Simulation summary

Formula  Space group  Case  Theory  Remark  Result  experiment
aluminium antimonide  -  ε$_{biax}$ = +3% in the (001) plane  PW91  doubtful: the result may have an error that comes from the set-up or the analysis  conduction-band effective mass 0.32 mₑ  unstrained AlSb (zincblende, F-43m): electron mass = 0.39 m_e
ZrSiC$_{2}$  P3m1  -  PET-MAD-S 1.6 (machine-learned potential)  -  volume 13.3 Å³/atom  -
ordered W$_{0.75}$Mo$_{0.25}$Si$_{2}$  P2/m  ε$_{biax}$ = -1.2% in the (010) plane  MACE-MPA-0 (machine-learned potential)  -  total energy per atom referenced to zero strain 8.725 meV/atom; direction-averaged in-plane stress σ$_{ip}$ (positive for tension) -8.820 GPa  -
AuCu$_{5}$Sn$_{6}$  C2/m  +1% strain applied along the [100] axis  GGA-PBE  -  volume 20.2 Å³/atom  -
Ti$_{2}$N$_{2}$O  Cmc2$_{1}$  -  MACE-MPA-0+D3(BJ) (machine-learned potential)  -  compression modulus 30 GPa  -
HfWVC3  P3m1  -  PET-OMat-S (machine-learned potential)  -  Hill shear modulus 180.6 GPa; modulus of elasticity (Hill average) 447.6 GPa; C11 508.6 GPa; C12 169.6 GPa; C13 179.3 GPa; C33 500.1 GPa  -
ZnHgSeTe  Pmm2  ε$_{biax}$ = -1% in the (100) plane  Stillinger-Weber (force field)  -  volume 27.8 Å³/atom  -
Mo$_{2}$V$_{2}$S$_{7}$Te  P3m1  -  PBE+D3(BJ)  -  formation enthalpy -0.89 eV atom⁻¹  -